Compound & Symmetry & System & Functional & Remark & Result \\
\hline
Ir & Fm-3m, No. 225 & cleavage through a sheet of P on Ir sites in the (111) plane, P areal density 3.91 nm⁻², i.e. 1 per 4 in-plane primitive cells, uncharged cell, interlayer spacing 2.22 Å at the cut & PBEsol on rescaled r2SCAN geometries & not checked against measurements & energy per unit cross-sectional area to cleave into two relaxed surfaces 4.48 J m-2 \\
bare Rh(111) surface & - & band of the wag of CH2 bonded to C and Rh (mixed with the rock of CH3 bonded to C; one mode per cell) at the reacting site after the step ZnEt2 → ZnEt* + Et*, 1.0 nm² supercell & rev-vdW-DF2 & not checked against measurements; the product may have lower forms & IIR per cell (E ⊥ surface) 1.1 km/mol \\
polar orthorhombic Hf0.5Zr0.5O2 (space group Pca2_1) with 6.25% of the cations replaced by Ge and 6.25% by Ti & - & fully relaxed, one Hf14Zr14Ge2Ti2O64 SQS, uniform switching through the tetragonal P4_2/nmc structure & HSE06 on r2SCAN+rVV10 geometries & - & calculated E_gap (at the transition state) 4.8 eV \\
the gas-phase ion-pair formation e⁻ + Si(NMe2)3(OMe) → Si(NMe2)2(OMe)⁻ + NMe2⁺ (rearranged) + e⁻ & - & - & B2GP-PLYP-D3(BJ)//ωB97X-D3(BJ) & not checked against measurements & 0 K thermochemical limit for the reaction 9.02 eV \\